Within r2SCAN+SOC, Mg2Rh5GaB2 [P4/mbm] is found to have a density of states within about 0.4 eV of the Fermi energy of 0.266 states/eV per atom. Nb3Y2C4 [C2/m] was studied in HSE, where its density of states within about 0.4 eV of the Fermi energy equals 0.255 states/eV per atom. Within optPBE-vdW, Zr4IrPt [P4/mcc] (remark: doubtful: the average over energy may be far from the value at the Fermi level itself, and can even change the other way) is found to have a density of states within about 0.4 eV of the Fermi energy of 1.185 states/eV per atom. MnRuBiP3 [Pm] was studied in v2-sregTM, where its density of states within about 0.4 eV of the Fermi energy equals 0.471 states/eV per atom. Within r2SCAN+SOC, a neutral In-on-Ag antisite in YScAgIn [F-43m] (32-atom cell) is found to have a density of states within about 0.4 eV of the Fermi energy of 0.729 states/eV per atom. A Br substitutional on Se (site 2 of 3) in ordered PtSe1.2Te0.8 [P-1] (1 out of 12) was studied in r2SCAN+rVV10, where its density of states within about 0.4 eV of the Fermi energy equals 0.356 states/eV per atom. Within HSE, W substituting for Ta (next to 5 As, 3 P and 3 Ta) in Ta3MoAs4P4 [Cm] (1 in 9) is found to have a density of states within about 0.4 eV of the Fermi energy of 0.276 states/eV per atom. Within r2SCAN+rVV10, Zn4NiPtScLa [Amm2] is found to have a density of states within about 0.4 eV of the Fermi energy of 0.483 states/eV per atom and an E_mix (ref. La2PtNiZn4 and Sc2PtNiZn4, both Amm2) of 47.08 meV atom⁻¹. Within HSE, a neutral Sc vacancy in ZnScY2 [P4mm] (supercell of 32 atoms) is found to have a density of states within about 0.4 eV of the Fermi energy of 0.955 states/eV per atom. Within GGA-PBEsol, AgRh2Se4 [I41/amd] is found to have a density of states within about 0.4 eV of the Fermi energy of 0.484 states/eV per atom. A neutral Pt vacancy in Ag5Pt [P4/mmm] (supercell of 24 atoms) was studied in GGA-PBEsol, where its density of states within about 0.4 eV of the Fermi energy equals 0.352 states/eV per atom. A neutral Au-on-S antisite in Mn2AuS4 [Fd-3m] (28-atom cell) was studied in r²SCAN, where its density of states within about 0.4 eV of the Fermi energy equals 0.342 states/eV per atom, its spin polarization near the Fermi level equals 94.64 %, its net spin magnetization integrated over the cell equals 29 Bohr magnetons and its largest single-site spin moment (m_max) equals 3.801 Bohr magnetons. An Ir substitutional on Co (site 1 of 4) in NiPtCo4Fe6 [P4mm] (12.5% Ir-doped) was studied in r²SCAN, where its density of states within about 0.4 eV of the Fermi energy equals 0.608 states/eV per atom, its spin polarization near the Fermi level equals -58.27 %, its net spin magnetization integrated over the cell equals 53.07 Bohr magnetons and its largest single-site spin moment (m_max) equals 3.284 Bohr magnetons. Within HSE, PbZr2C [P63/mmc] is found to have a density of states within about 0.4 eV of the Fermi energy of 0.362 states/eV per atom. A W substitutional on Hf (4-fold site) in NbHf3CN2 [I4mm] (1 out of 15) was studied in r2SCAN+SOC, where its density of states within about 0.4 eV of the Fermi energy equals 0.382 states/eV per atom. Within r²SCAN, Y8As4P3S [R-3m] is found to have a density of states within about 0.4 eV of the Fermi energy of 0.162 states/eV per atom.